DFT results

GGA-PBEsol gives NbScBa2O6 [P4/mmm] an energy of formation of -3.17 eV/atom.
SCAN gives VNb2TaO8 [Cmm2] (remark: doubtful: it includes the strain energy of another functional's geometry) an energy of formation of -2.82 eV/atom.